Simulation summary

[transition-state theory on r2SCAN+rVV10] model of the native oxide film on cobalt, wurtzite CoO(0001) with bridging OH at a surface density of 5.7 nm⁻², reaction O-H* + hexyne → O-(hexyne·H)* (hexyne = 3-hexyne), surface cell area 1.40 nm², p = 10 Pa (remark: this method missed its lab check on sticking probabilities; a lower path may exist): log10(net TOF / s⁻¹) at 150 °C, without competing reactions = -6.5, log10(net TOF / s⁻¹) at 250 °C, without competing reactions = -5.5, log10(net TOF / s⁻¹) at 350 °C, without competing reactions = -4.9, log10(net TOF / s⁻¹) at 450 °C, without competing reactions = -4.4
[transition-state theory on rev-vdW-DF2//r2SCAN+rVV10] bare TiN(100), reaction [C6H5N]H* + Ru(EtCp)(dmpd) → [C6H5N]Ru(EtCp)* + Hdmpd (Ru(EtCp)(dmpd) = (2,4-dimethylpentadienyl)(ethylcyclopentadienyl)ruthenium) at a full inhibitor layer of aniline (bound by aniline → C6H6N* + ½ H2; 4.5 per nm²), 1.78 nm² cell, gas at 10 Pa (remark: not checked against measurements; from a constrained structure, not a true saddle; its electronic state is in doubt; the final products' energy is unknown; with estimated vibrations): log10(net TOF / s⁻¹) at 150 °C, without competing reactions = -82.8, log10(net TOF / s⁻¹) at 250 °C, without competing reactions = -67.3, log10(net TOF / s⁻¹) at 350 °C, without competing reactions = -56.7
[transition-state theory on rev-vdW-DF2//r2SCAN+rVV10] amorphous SiO2 with 4.1×10¹⁴ OH/cm², reaction OH* + OctPO3H2 → C8H18O3P* + H2O (OctPO3H2 = octylphosphonic acid), surface cell area 2.90 nm², p = 10 Pa (remark: this method missed its lab check on sticking probabilities; one patch of a glass that a learned potential made; the slab has a lower form; with estimated vibrations): log10(net TOF / s⁻¹) at 150 °C, without competing reactions = 0.3, log10(net TOF / s⁻¹) at 250 °C, without competing reactions = 1.0, log10(net TOF / s⁻¹) at 350 °C, without competing reactions = -0.1, log10(net TOF / s⁻¹) at 450 °C, without competing reactions = -0.8
[transition-state theory on rev-vdW-DF2//r2SCAN+rVV10] a-Si3N4 with an areal density of 4.3 per nm² for NH2 and 4.3 per nm² for NH, reaction N-H* + Mo(NMe2)4 → N-Mo(NMe2)3* + HNMe2 (Mo(NMe2)4 = tetrakis(dimethylamido)molybdenum) at a full inhibitor layer of acetylacetone (enol) (bound by Hacac + NH2* → C5H7O2* + NH3; 3.4 per nm²), surface cell area 1.16 nm², p = 10 Pa (remark: not checked against measurements; from a constrained structure, not a true saddle; its edge-sharing tetrahedra may be unusually reactive; its electronic state is in doubt; one patch of a glass that a learned potential made; the final products' energy is unknown; the slab has a lower form; with estimated vibrations): log10(net TOF / s⁻¹) at 150 °C, without competing reactions = -80.8, log10(net TOF / s⁻¹) at 250 °C, without competing reactions = -65.9, log10(net TOF / s⁻¹) at 350 °C, without competing reactions = -55.7
[transition-state theory on r2SCAN+rVV10] amorphous TiO2 with 4.1×10¹⁴ OH/cm², reaction O-H* + MoCl5 → O-MoCl4* + HCl at a full inhibitor layer of butanethiol (bound by BuSH + OH* → C4H9S* + H2O; 2.7 per nm²), surface cell area 1.46 nm², p = 10 Pa (remark: not checked against measurements; a lower path may exist; an unconfirmed saddle; one patch of a glass that a learned potential made; other bonds change too; with estimated vibrations): log10(net TOF / s⁻¹) at 250 °C, without competing reactions = -2.8, log10(net TOF / s⁻¹) at 400 °C, without competing reactions = -2.2, log10(net TOF / s⁻¹) at 550 °C, without competing reactions = -2.0
[transition-state theory on optB88-vdW//r2SCAN+rVV10] bare Ru(0001), reaction Hf(OtBu)4 → Hf(OtBu)3* + OtBu* (Hf(OtBu)4 = tetrakis(tert-butoxo)hafnium) at a full inhibitor layer of butanal (bound by butanal → C4H7O* + ½ H2; 3.8 per nm²), 1.57 nm² cell, gas at 10 Pa (remark: not checked against measurements; the inhibitors move aside, over an unknown barrier; the product can fall back, so it assumes a further step that takes 1 s; with estimated vibrations): log10(net TOF / s⁻¹) at 150 °C, without competing reactions = -27.6, log10(net TOF / s⁻¹) at 250 °C, without competing reactions = -23.3, log10(net TOF / s⁻¹) at 350 °C, without competing reactions = -21.0
[transition-state theory on rev-vdW-DF2//r2SCAN+rVV10] H-covered Si0.5Ge0.5(100)-(2×1) in which both atoms of every dimer carry one H each, reaction Si-H* + PH3 → Si-PH2* + H2, surface cell area 1.22 nm², p = 10 Pa (remark: this method missed its lab check on sticking probabilities; one random arrangement of the alloy; with estimated vibrations): log10(net TOF / s⁻¹) at 150 °C, without competing reactions = -20.1, log10(net TOF / s⁻¹) at 250 °C, without competing reactions = -16.0, log10(net TOF / s⁻¹) at 350 °C, without competing reactions = -13.2, log10(net TOF / s⁻¹) at 450 °C, without competing reactions = -11.2
[transition-state theory on r2SCAN+rVV10] amorphous HfO2 with 6.7×10¹⁴ OH/cm², reaction Hf(NMe2)4 → HfC8H24N4(H)* (in which the surface's O-H bond parts, with what it took from the surface in brackets; Hf(NMe2)4 = tetrakis(dimethylamido)hafnium) at a full inhibitor layer of acetylacetone (enol) (bound by Hacac + OH* → C5H7O2* + H2O; 3.3 per nm²), less one molecule per cell,, surface cell area 1.19 nm², p = 10 Pa (remark: not checked against measurements; from a constrained structure, not a true saddle; one patch of a glass that a learned potential made; the product can fall back, so it assumes a further step that takes 1 s; the top may be a constrained point on the way into the layer; with estimated vibrations): log10(net TOF / s⁻¹) at 150 °C, without competing reactions = -13.9, log10(net TOF / s⁻¹) at 250 °C, without competing reactions = -15.2, log10(net TOF / s⁻¹) at 350 °C, without competing reactions = -16.1